Formula; Symmetry; System; Functional; Remark; Result
TiTaSn4; I4/mcm; Bi substituting for Ta, 1 in 4; DFT-HSE06; -; density of states within about 0.4 eV of the Fermi level 0.427 states/eV per atom
Y2IrRh; P4/mmm; -; DFT-PBEsol; -; density of states within about 0.4 eV of the Fermi level 0.419 states/eV per atom
Ta4WCr; P4/mmm; neutral Ta vacancy (next to 1 Cr, 9 Ta and 4 W), 24-atom cell; DFT-HSE06; -; "density of states within about 0.4 eV of the Fermi level 0.752 states/eV per atom; spin polarisation near the Fermi level -15.18 %; net spin moment of the cell 3.708 μB; largest spin moment on one atom 2.709 μB"
Sc3Hf5P8; R-3m; -; DFT-PBEsol; -; "density of states within about 0.4 eV of the Fermi level 0.345 states/eV per atom; shear modulus (Hill average) 80.24 GPa; Young's modulus (Hill average) 200.7 GPa; elastic constant C11 235.6 GPa; elastic constant C12 67.91 GPa; elastic constant C13 98.40 GPa"
Ba₃Ta₂TiO₉; P-3m1; Cl replacing O (Cl_O) (next to 2 Ta), 1 in 27; TM; -; density of states within about 0.4 eV of the Fermi level 0.268 states/eV per atom
NbMo₂ReS₈; Pmm2; -; optB88-vdW; -; density of states within about 0.4 eV of the Fermi level 0.402 states/eV per atom
YRhGa; Pnma; In replacing Ga (In_Ga), 1 in 8; DFT-r2SCAN; -; density of states within about 0.4 eV of the Fermi level 0.552 states/eV per atom
Hf₂MoPtSi₂; Pmn2₁; -; DFT-r2SCAN; -; density of states within about 0.4 eV of the Fermi level 0.513 states/eV per atom
Cd₆S₅Se; Pmmm; neutral native Cd interstitial (Cdᵢ), 24-atom cell; DFT-PBEsol; -; density of states within about 0.4 eV of the Fermi level 0.123 states/eV per atom
HfZr5N5; C2/m; -; r²SCAN+SOC; -; density of states within about 0.4 eV of the Fermi level 0.364 states/eV per atom
PdNiZn₅; P4/mmm; -; DFT-HSE06; -; density of states within about 0.4 eV of the Fermi level 0.290 states/eV per atom
Rh₂Co₃; P-6m2; Ru replacing Rh (Ru_Rh) (next to 6 Co and 6 Rh), 8.33% Ru; DFT-PBEsol; -; "density of states within about 0.4 eV of the Fermi level 1.245 states/eV per atom; spin polarisation near the Fermi level -11.46 %; net spin moment of the cell 29.78 μB; largest spin moment on one atom 1.664 μB"
Sc₅Si₂Te; Fmmm; I replacing Te (I_Te), 1 in 4; MS0; -; density of states within about 0.4 eV of the Fermi level 1.083 states/eV per atom
CaRu6P4; P-6m2; Se substituting for P (9-fold site), 1 in 12; DFT-HSE06; -; density of states within about 0.4 eV of the Fermi level 0.327 states/eV per atom
D022 TaPd3; I4/mmm; Nb substituting for Ta, 1 in 9; vdW-DF3-opt2; -; density of states within about 0.4 eV of the Fermi level 0.417 states/eV per atom
Zr3CP; Cmcm; -; HSEsol; -; density of states within about 0.4 eV of the Fermi level 0.339 states/eV per atom
Y₃CuGa₂Al₃; P31m; neutral Al vacancy (V_Al), 27-atom cell; HSE12s; -; density of states within about 0.4 eV of the Fermi level 0.322 states/eV per atom
Ti3VO8; Immm; -; WC; -; "density of states within about 0.4 eV of the Fermi level 0.278 states/eV per atom; spin polarisation near the Fermi level 90.69 %; largest spin moment on one atom 0.879 μB"
La₂Y₃ScTe₆; P-1; neutral Sc-on-Y antisite (Sc_Y) (site 2 of 2), 36-atom cell; r²SCAN+SOC; -; density of states within about 0.4 eV of the Fermi level 0.705 states/eV per atom
Au8CuGe2; C2/m; -; r²SCAN+SOC; -; density of states within about 0.4 eV of the Fermi level 0.295 states/eV per atom
Zr₂VS₄Te₂; -; Cl replacing Te (Cl_Te) (next to 2 V and 1 Zr) in a sheet, 1 in 6; DFT-HSE06; -; "density of states within about 0.4 eV of the Fermi level 0.119 states/eV per atom; spin polarisation near the Fermi level 49.42 %; net spin moment of the cell 4.847 μB; largest spin moment on one atom 1.826 μB"
Ag₈Sn₃; C2/m; -; r²SCAN+SOC; -; density of states within about 0.4 eV of the Fermi level 0.294 states/eV per atom
Rh₂PtCuAl₈; C222; Co replacing Cu (Co_Cu), 1 in 4; r²SCAN+rVV10; doubtful: the cells may differ in a second way, such as a distortion that only some of them made, so their differences needn't come from the stated change; density of states within about 0.4 eV of the Fermi level 0.344 states/eV per atom
CrNi₃Mo₄B₄; Aem2; -; DFT-r2SCAN; -; "density of states within about 0.4 eV of the Fermi level 0.649 states/eV per atom; energy of mixing from CrMoB and NiMoB in the P4/nbm structure 11.27 meV/atom"
Ag5In3; Cmmm; Au substituting for Ag (site 1 of 3), 1 in 20; GAM; -; density of states within about 0.4 eV of the Fermi level 0.325 states/eV per atom
Sc₂Mn₂CSi₂; I4/mmm; neutral native Sc interstitial (Scᵢ), 35-atom cell; SOGGA11; -; "density of states within about 0.4 eV of the Fermi level 0.854 states/eV per atom; spin polarisation near the Fermi level -2.82 %; largest spin moment on one atom 0.546 μB"
ZrW13B14; C2; -; HSE12; -; density of states within about 0.4 eV of the Fermi level 0.282 states/eV per atom
Co₃Ga₄; R-3m; Fe replacing Co (Fe_Co) (11-fold site), 1 in 12; OFR2; -; "density of states within about 0.4 eV of the Fermi level 0.720 states/eV per atom; spin polarisation near the Fermi level -12.05 %; net spin moment of the cell 2.321 μB; largest spin moment on one atom 1.507 μB"
Sc₂NiGa; P4/mmm; neutral Ni-on-Ga antisite (Ni_Ga), 32-atom cell; r²SCAN+rVV10; -; density of states within about 0.4 eV of the Fermi level 0.593 states/eV per atom
ZrTiTe₄; P2/m; Sn replacing Ti (Sn_Ti), 1 in 4; HSE06+D3(BJ); -; density of states within about 0.4 eV of the Fermi level 0.269 states/eV per atom
HfZrPtTe6; P3m1; neutral Te vacancy (site 3 of 6), 36-atom cell; optB86b-vdW; doubtful: the average over energy may be far from the value at the Fermi level itself, and can even change the other way; density of states within about 0.4 eV of the Fermi level 0.396 states/eV per atom
LaYRu₂Zn; Cm; -; AM05; -; density of states within about 0.4 eV of the Fermi level 0.836 states/eV per atom